Computed values

DFT (PBEsol) gives randomly placed Ni atoms on Ru sites in Ru (P63/mmc) (3.1 per 100 lattice sites) a typical distance from Ni to the nearest Ni of 3.70 Å, a typical distance from Ni to the nearest Ru of 2.60 Å and a typical distance from Ru to the nearest Ru of 2.61 Å.